First-principles data

Calculations on CrPt7 (I4/mmm) with WC (remark: doubtful) yield a magnetization M of 0.3 μB per atom. With PBEsol+D3(BJ), we obtain for C26H26Br2N2Te3 (P-1) a computed band-gap energy of 0.8 eV. With r2SCAN+D4, we obtain for 87R-carborundum (+2.4% biaxial (0001) strain at constant perpendicular cell length) a computed band-gap energy of 2.2 eV. When unstrained SiC (hexagonal, P63mc) is measured, the band gap is 2.86 eV (single crystal). With r²SCAN, we obtain for Cu2SiSe3 (Cm) (Cm-ordered, unlike-pair fraction 56%) a power reflection coefficient at 589 nm of 29.09 %, an index of refraction n for 589 nm light of 3.268, an extinction coefficient at 589 nm of 0.466, an index of refraction n for 193 nm light of 2.403 and an extinction coefficient at 193 nm of 1.612. With MACE-MPA-0 (machine-learned potential), we obtain for Ti2FeIr2CuGa2 (P-4m2) ((001) biaxial strain, ε = -1%) a mean atomic volume of 14 Å³ per atom. Calculations on YLuIn2Al4 (P4/mmm) with HSE yield a mean atomic volume of 20 Å³ per atom. With GGA-PBEsol, we obtain for Pb2CrWO6 (Fm-3m) (ε_[110] = +0.8%, uniaxial) a magnetization M of 0.2 μB per atom. Calculations on Zn2HfSe4 (I-42m) with GGA-PBEsol yield a mean atomic volume of 25 Å³ per atom. With r2SCAN+D3(BJ), we obtain for CCl3F3Si (C2/m) (remark: doubtful) an orientationally averaged effective hole mass (harmonic average) of 2.677 m₀. Calculations on Mg2HfAl (P4/mmm) with SCAN+rVV10 yield a mean atomic volume of 19 Å³ per atom. Calculations on PdHF6 (C2/m) ((001) biaxial strain, ε = +0.75%) with r2SCAN+D3(BJ) yield a mean atomic volume of 12 Å³ per atom. Calculations on C6H8In2O4 (P-1) with r2SCAN+D3(BJ) yield an enthalpy of formation of -0.5 eV atom⁻¹. Calculations on B6As5Sb (Cm) ((001) biaxial strain, ε = +1%) with GLLB-SC yield a computed band-gap energy of 1.3 eV. With HSE, we obtain for SrCaPd2CuGe3 (P1) (ε_[001] = +2%, uniaxial) a computed band-gap energy of 0.0 eV. With rev-vdW-DF2, we obtain for SbAs7O12 (P1) an enthalpy of formation of -1.3 eV atom⁻¹. With MACE-MPA-0 (machine-learned potential), we obtain for MgSc2SiO6 (R-3) a G_VRH of 91.44 GPa, a Young's modulus (Voigt–Reuss–Hill average) of 225.8 GPa, an elastic constant C11 of 320.2 GPa, an elastic constant C12 of 117.1 GPa, an elastic constant C13 of 41.33 GPa and an elastic constant C33 of 260.6 GPa. Calculations on Mn4FeAl5 (P4/mmm) with GGA-PBEsol yield a density of 5.481 g/cm3, a mean distance to the closest neighbouring atom of 2.525 Å, an a of 2.782 Å, a c of 16.07 Å and a mean bond length between the Fe site and its 8 nearest neighbours of 2.429 Å. With SevenNet-l3i5 (machine-learned potential), we obtain for Sc6O (P-31m) (-3.6% biaxial (0001) strain at constant perpendicular cell length) an elastic strain energy of 44.31 meV atom⁻¹ and a ⟨σ_∥⟩ (tension positive) of -8.674 GPa. With r2SCAN+rVV10, we obtain for CoNi4Al5 (P3m1) (P = 2 GPa) a computed band-gap energy of 0.0 eV. With PET-OMat-S (machine-learned potential), we obtain for CaSrZn2Sn2 (P-3m1) a mean atomic volume of 27 Å³ per atom. With AM05, we obtain for In2SeS (P2/m) an enthalpy of formation of -0.5 eV atom⁻¹. With GGA-PBEsol, we obtain for MnNiF6 (R-3) an elastic constant C44 of 58.34 GPa, a highest spin moment of any atom of 2.582 μ_B, an isotropic Poisson ratio (VRH) of 0.108, a longitudinal sound speed in the polycrystalline material of 4.652 km/s, a S-wave velocity of the polycrystalline material of 3.083 km/s and a Θ_D (elastic) of 444.4 K. Calculations on uranium boron carbide (Cmcm) ((001) biaxial strain, ε = +2.4%) with PBEsol+SOC yield an average DOS within approximately ±0.2 eV of the Fermi level of 1.469 states/eV per atom, an elastic strain energy of 19.20 meV atom⁻¹ and a ⟨σ_∥⟩ (tension positive) of 10.50 GPa. Calculations on SrCoHgGa2 (P4/mmm) with GGA-PBEsol (remark: doubtful: two programs disagree under PBEsol) yield an index of refraction n for 589 nm light of 4.034.